First-principles data

Crystal  Space group  Case  Functional  CBM depth below vacuum [eV]
Sr2Ca2SbBiO(100) slab  No. 107  9.5 Å thick film  r²SCAN  2.43